Computed values

alpha-platinum dibismuthide(010) slab, terminated by Bi over Pt
functional: r²SCAN+rVV10
electron work function: 4.54 eV

Ti6SiAs2 (space group P-62m), (10-10) surface, ending in Ti over As
functional: r2SCAN meta-GGA
electron work function: 3.81 eV

ordered Mn2Ga0.5Al0.5C(0001) slab (space group P-6m2), terminated by Ga over Mn
functional: r2SCAN meta-GGA
electron work function: 4.50 eV

Ni3(O2)4 (space group R-3), (10-11) surface, ending in 2 O over Ni
functional: r2SCAN meta-GGA
electron work function: 5.65 eV

Ti3NbN4(210) slab (space group Pm-3m), terminated by NbN (out of TiNbN2) over Ti2N2
functional: r2SCAN meta-GGA
electron work function: 2.98 eV

MgCu2-type SrAl2 (space group Fd-3m), (110) surface, ending in Al over SrAl
functional: r2SCAN meta-GGA
electron work function: 4.03 eV

LaTi2Al20 (space group Fd-3m), (111) surface, ending in 3 Al over 3 Al and 6 Al
functional: r2SCAN meta-GGA
electron work function: 4.53 eV

Li3In2(01-12) slab (space group R-3m), terminated by Li over In
functional: r2SCAN meta-GGA
electron work function: 3.36 eV

SiB6 (silicon hexaboride) (space group R-3m), (10-11) facet, terminated by Si over B
functional: r2SCAN meta-GGA
electron work function: 4.24 eV

inverse perovskite Ti3InN(100) slab, terminated by TiIn over Ti2N
functional: r2SCAN meta-GGA
electron work function: 4.08 eV

B1 yttrium phosphide(100) slab, terminated by YP over YP
functional: r2SCAN meta-GGA
electron work function: 4.05 eV

Ba6NiPd(10-11) slab (space group P-31c), terminated by Ba over Ba and Pd
functional: r2SCAN meta-GGA
electron work function: 2.24 eV